At the HSE06 level, Rb2PtAl2S5 (Imm2) shows a calculated energy band gap of 2.8 eV.
When Zn2SiO4 (R-3) is measured, the band gap is 5.4 eV (willemite). At the DD-r2SCANH with spin-orbit coupling level, zinc silicate (#148) shows a calculated energy band gap of 6.7 eV.
At the HSE06 level, cubic perovskite cesium magnesium fluoride shows a calculated energy band gap of 9.1 eV.
At the r2SCAN level, Sr3LaP3 (#221) shows a calculated energy band gap of 0.0 eV.